First-principles data

Q: What does rev-vdW-DF2 give for iodine adatom on CH₂CHCH₂-precovered ruthenium (0001) (2.9 × 10¹⁴ CH₂CHCH₂ per cm²) (lateral cell area: 1.02 nm²)?
A: The closest I(ads)–Ru(surf) contact is 2.76 Å.